Li2MgGeS2Se2 (space group C2) by DFT (PBEsol) (remark: without LO-TO splitting) → highest zone-center phonon 393 cm-1
YTlSe2 (space group P63/mmc), -2% biaxial strain in the (0001) plane by DFT (PBEsol) (remark: without LO-TO splitting) → highest zone-center phonon 235 cm-1